Simulation summary

We ran transition-state theory on optB88-vdW//r2SCAN+rVV10 (no better than guessing on published processes) on the initial uptake of bis(ethylcyclopentadienyl)ruthenium after the inhibitor (dimethylamino)trimethylsilane (100 Pa; a full layer wherever it stays) on Cu2O(100) (native Cu oxide model, 5.6 bridging OH/nm²) vs. methylated a-SiO2 (SiOCH model, 2.8 Si-CH3/nm² and 1.4 OH/nm²) (P_prec = 10 Pa) (remark: r2SCAN+rVV10 missed its lab check on sticking probabilities; first steps on ideal surfaces, not a film's selectivity; one patch of a glass that a learned potential made; the slab may have a lower form; this approach missed its lab check on selectivity; uptake on oxidised Cu is rough) and found that its log10 of the uptake rate on oxidised Cu over that on SiOCH (150 °C) is -10.9, its log10 of the uptake rate on oxidised Cu over that on SiOCH (250 °C) is -9.1 and its log10 of the uptake rate on oxidised Cu over that on SiOCH (350 °C) is -7.7.